When As1 Be1 K2 P1 Rb2 (R3m) is calculated with SCAN (remark: doubtful: it includes the strain energy of another functional's geometry), the energy of mixing from Rb2K2BeAs2 and Rb2K2BeP2 in the R-3m structure is 0.450 meV/atom.